1. Ba2ScIrO6 (space group Fm-3m, cubic): Meep, on r²SCAN wire-grid extinction ratio at 248 nm 13.7 dB, wire-grid transmittance at 248 nm 63 %
2. Sr4Nb5O15 (space group C2/m, monoclinic): DFT-r2SCAN root-mean-square Fermi velocity 5.84 10⁵ m/s, plasma frequency along a 3.66 eV, plasma frequency along b 3.73 eV, plasma frequency along c 3.65 eV
3. Fe3Co4Ge (space group P4/mmm, tetragonal): OFR2 density 8.76 g/cm³, states at Fermi level 0.55 per eV per atom
4. Ag3SbTe3 (space group R-3, rhombohedral), (0001) face: r²SCAN+rVV10 ionization potential 4.59 eV
5. Ba2SrTeO6 (space group R-3, rhombohedral), wavelength: 172: HSE06 with independent particles absorption coefficient at 172 nm on HSE06's bands 30.24 per μm, electronic permittivity by independent particles on HSE06's bands 3.41, Abbe number on HSE06's bands 48.9
6. AlB2-type hafnium diboride (space group P6/mmm, hexagonal): isotropic Eliashberg theory in r²SCAN superconducting temperature by isotropic Eliashberg theory in r2SCAN 0.0 K
7. RbMoSbO6 (space group Ima2, orthorhombic), temperature: 300, mass of: Rb, mass: 300.0: Boltzmann equation in the hybrid HSE06, with Rb's mass set to 300 share of the lattice thermal conductivity that is tunnelling between modes at 300 K by the Boltzmann equation in HSE06, with one element's mass changed 19.68 %, share of the heat-carrying phonons' scattering that is by four-phonon collisions at 300 K by the Boltzmann equation in HSE06, with one element's mass changed 10.2 %, free path beyond which half of the heat is carried at 300 K by the Boltzmann equation in HSE06, with one element's mass changed 4.1 nm, lattice thermal conductivity along a at 300 K by the Boltzmann equation in HSE06, with one element's mass changed 2.54 W/(m K), lattice thermal conductivity along b at 300 K by the Boltzmann equation in HSE06, with one element's mass changed 1.94 W/(m K), lattice thermal conductivity along c at 300 K by the Boltzmann equation in HSE06, with one element's mass changed 1.39 W/(m K)
8. Ba2Zn2Sb2O (space group P63/mmc, hexagonal): DFT-r2SCAN lattice thermal conductivity along a at 300 K by the Boltzmann equation in r2SCAN 3.20 W/(m K), lattice thermal conductivity along b at 300 K by the Boltzmann equation in r2SCAN 3.20 W/(m K), lattice thermal conductivity along c at 300 K by the Boltzmann equation in r2SCAN 2.33 W/(m K), free path beyond which half of the heat is carried at 300 K by the Boltzmann equation in r2SCAN 19.7 nm, mean lattice thermal conductivity with one isotope of each element at 300 K by the Boltzmann equation in r2SCAN 2.95 W/(m K), share of the heat-carrying phonons' scattering that is by four-phonon collisions at 300 K by the Boltzmann equation in r2SCAN 7.3 %
9. NiAs-type manganese arsenide: DFT-r2SCAN density 6.21 g/cm³, energy above competing phases -66 meV/atom, cohesive energy 3.50 eV/atom, states at Fermi level 0.40 per eV per atom [expt.: density 6.18 g/cm³]
10. TaVC (space group P2/m), (201) surface: r²SCAN+rVV10 surface energy 3.01 J/m2
11. LaMg2P2 (space group P-3m1, trigonal), (10-12) face: DFT-r2SCAN work function 3.44 eV
12. SrCdS2 (space group Pnma, orthorhombic): DFT-r2SCAN density-of-states mass of the electrons 0.30 mₑ, density-of-states mass of the holes 3.81 mₑ, electrons' least distance to the next band, among the states near their edge 0.26 eV, electron mass in the lightest direction 0.27 mₑ, electron mass in the heaviest direction 0.42 mₑ, distance from the electrons' edge to the other spin's 0.00 eV
13. Ta4AlC2 (space group Cmcm): DFT-r2SCAN volume 13.8 Å³/atom
14. maslovite (BiPtTe): DFT-r2SCAN formation energy -0.36 eV/atom
15. Fe5Ge (space group P-3m1, trigonal): Meep, on r²SCAN wire-grid extinction ratio at 193 nm 22.3 dB, wire-grid transmittance at 193 nm 28 %
16. K2GeAs2 (space group Ibam, orthorhombic): DFT-HSE06 theoretical least direct gap 1.71 eV